DFT results

* CuAsF4 (R-3m, No. 166): DFT (r2SCAN) ρ_calc 4.955 g/cc, mean distance to the closest neighbouring atom 2.094 Å, lattice constant a 3.850 Å, c-axis length 16.80 Å, ⟨dNN⟩ (As site, 8-fold coordination) 2.222 Å
* TaSiC2 (P63mc, No. 186): DFT (PBE) min. optical phonon freq. at Γ (imag. as negative) 58.66 cm^-1
* cubic double perovskite strontium chromium rhenium oxide: DFT (PBEsol) (remark: doubtful) electronic density of states near the Fermi level (within about 0.2 eV) 0.514 states/eV per atom
* PdFe intermetallic (Pm-3m, No. 221): DFT (LDA) electronic density of states near the Fermi level (within about 0.2 eV) 1.505 states/eV per atom, average electron speed at the Fermi level 2.750 10⁵ m/s, spin polarisation of the electronic states near the Fermi level -85.08 %, largest on-site spin moment 2.963 μ_B; vs measured: PdFe (P4/mmm): ordered moment 2.9 μB (for Fe, neutron diffraction)